Computed values

Calculations on CuAu₃(101̄1) [#194] (10.1 Å thick layer) with r2SCAN-L (remark: doubtful: it includes the strain energy of another functional's geometry) yield a specific surface energy of 0.9 J/m2. With GGA-PBEsol, we obtain for Sn₂Al₃RhLa₃(101̄0) [#189] (6.4 Å thick layer) a specific surface energy of 1.0 J/m2. Calculations on the (110) surface of W5As4 [I4/m] (20.3 Å film) with r2SCAN+SOC (remark: doubtful: it includes the strain energy of another functional's geometry) yield a specific surface energy of 1.0 J/m2. With WC, we obtain for the (110) surface of Hf2ZrNi [P4/mmm] (4.5 Å film) (remark: doubtful: it includes the strain energy of another functional's geometry) a specific surface energy of 1.9 J/m2. With DFT-LDA, we obtain for IrHf₂Si₂(100) [#71] (5.6 Å thick layer) (remark: doubtful: it includes the strain energy of another functional's geometry) a specific surface energy of 2.9 J/m2. Calculations on InBiSe₃(100) [#62] (9.8 Å thick layer) with GGA-PBEsol yield a specific surface energy of 0.3 J/m2. Calculations on the (001) surface of Al4Si [I4/m] (14.1 Å film) with r2SCAN meta-GGA yield a specific surface energy of 0.9 J/m2. Calculations on PdRh(101̄0) [#164] (9.4 Å thick layer) with r2SCAN+SOC (remark: doubtful: it includes the strain energy of another functional's geometry) yield a specific surface energy of 1.8 J/m2. With AM05, we obtain for CoRhMnTi(110) [#216] (8.4 Å thick layer) (remark: doubtful) a specific surface energy of 2.4 J/m2. Calculations on Al₂Ir₃Mo(101) [#123] (13.8 Å thick layer) with r2SCAN meta-GGA yield a specific surface energy of 2.8 J/m2. With r2SCAN meta-GGA, we obtain for the (11-20) surface of InBi [P-6m2] (15.4 Å film) a specific surface energy of 0.1 J/m2. With optPBE-vdW, we obtain for the (11-20) surface of Cs2NaFeH6 [P-3m1] (12.3 Å film) (remark: doubtful: it includes the strain energy of another functional's geometry) a specific surface energy of 0.3 J/m2. Calculations on NiFe₂Mn(112̄0) [#187] (3.7 Å thick layer) with MEAM (force field) yield a specific surface energy of 2.0 J/m2. Calculations on AmCl₃(0001) [#176] (4.1 Å thick layer) with LDA+U yield a specific surface energy of 0.2 J/m2. With r2SCAN meta-GGA, we obtain for CuAg₃Co₂(112̄0) [#156] (4.0 Å thick layer) a specific surface energy of 1.3 J/m2. Calculations on ZnPd₂CoSc₄(101̄0) [#166] (5.3 Å thick layer) with r2SCAN+rVV10 yield a specific surface energy of 1.7 J/m2. Calculations on AgAuSb(110) [#216] (4.5 Å thick layer) with optB86b-vdW (remark: doubtful: it includes the strain energy of another functional's geometry) yield a specific surface energy of 0.8 J/m2. With HISS, we obtain for ZnCd₂SSe₂(110) [#36] (6.2 Å thick layer) (remark: doubtful: it includes the strain energy of another functional's geometry) a specific surface energy of 0.6 J/m2. With GGA-PBEsol, we obtain for the (110) surface of RhPt2Ni2Al5 [P4/mmm] (8.3 Å film) a specific surface energy of 1.6 J/m2. With GGA-PBEsol, we obtain for Cu₄NiCo(112̄0) [#156] (5.0 Å thick layer) a specific surface energy of 2.2 J/m2. Calculations on LaLi₃As₂(101̄0) [#164] (11.2 Å thick layer) with r2SCAN meta-GGA yield a specific surface energy of 1.1 J/m2. Calculations on ZnCo₂Y₂(100) [#71] (8.1 Å thick layer) with GGA-PBEsol yield a specific surface energy of 1.5 J/m2. Calculations on AuMgBa₂(112̄0) [#160] (9.5 Å thick layer) with HISS (remark: doubtful: it includes the strain energy of another functional's geometry) yield a specific surface energy of 0.4 J/m2. With HSE06 hybrid DFT, we obtain for the (10-10) surface of La2Cu3Ga6 [P-62m] (13.1 Å film) (remark: doubtful: it includes the strain energy of another functional's geometry) a specific surface energy of 1.1 J/m2.